PBEsol predicts that NiSeO3 in Pnma (-4.5% biaxial strain in the (001) plane, other dimensions held) (remark: not the ground state; doubtful) has a m_h* (harmonic average over directions) of 1.681 m0.